Simulation summary

| formula | system | method | remark | result |
|---|---|---|---|---|
| vacuum-separated HfO₂ (010) slab containing 6 cation planes and constructed from the non-centrosymmetric orthorhombic structure (space group Pca2_1) | polar axis [001], NH₃-covered surfaces (2 NH₃/26 Å² each) | HSE06 on r2SCAN+rVV10 geometries | not checked against measurements; sensitive to the arrangement of H; the k-mesh can miss a band edge | electron affinity from the bulk CBM, averaged over both surfaces -0.99 eV |
| vacuum-separated Hf₀.₅Zr₀.₅O₂ (001) slab containing 6 cation planes and constructed from the non-centrosymmetric orthorhombic structure (space group Pca2_1) | polar axis c, Hf and Zr in alternate planes, with 2 × (O replaced by NH) on each face per 26 Å² cell, faces named by its polarization as cut | HSE06 on r2SCAN+rVV10 geometries | not checked against measurements; the film left that phase as it relaxed, and what it became depends on the search; sensitive to the arrangement of H; the k-mesh can miss a band edge | χ (P⁺ surface) 1.14 eV; electron affinity (negative polarization face) 1.13 eV |